Calculated properties

orthorhombic MnCuAs (Pnma), oxygen interstitial
functional: DFT-r2SCAN
volume that one added O atom takes up: 13.6 Å³
change of the cell's net moment with one O atom added: 0.04 μB